formula & symmetry & case & theory & remark & result \\
\hline
Sc$_{5}$In$_{2}$N$_{7}$ & C2/m & - & GGA-PBE & - & lattice constant a 10.65 Å; lattice constant b 3.242 Å; lattice constant c 9.714 Å \\
ordered LaB$_{2}$O$_{4}$Br$_{0.5}$Cl$_{0.5}$ & P1 & - & r2SCAN meta-GGA & doubtful & hole mass (harmonic mean over directions) 2.088 m_e \\
FeAl$_{2}$F$_{9}$ & P$\bar{3}$m1 & - & LDA+U & - & net magnetic moment 0.42 μB/atom \\
ordered In$_{0.5}$Ga$_{0.5}$Se$_{0.5}$S$_{0.5}$ & - & 2D sheet & PET-OMAD-S (machine-learned potential) & - & energy of mixing from InGaS2 and InGaSe2 as such sheets 2.539 meV/atom \\
SnSSe & - & 2D sheet & GGA-PBEsol & doubtful & electron affinity 5.20 eV \\
Mg2ZnO3 & Immm & (001) surface, 18.2 Å film & GGA-PBE & - & calculated smallest direct gap 1.491 eV \\
MgCd$_{2}$Zn$_{3}$O$_{6}$ & - & (10$\bar{1}$0) surface slab, film thickness ca. 10 Å, Miller–Bravais indices {11-20} in the hexagonal parent, Cu substitution at the outermost Cd positions & r2SCAN meta-GGA & - & electron affinity 5.21 eV \\
α-LiAlO2 & R-3m & - & GGA-PBE & - & calculated band gap 6.16 eV \\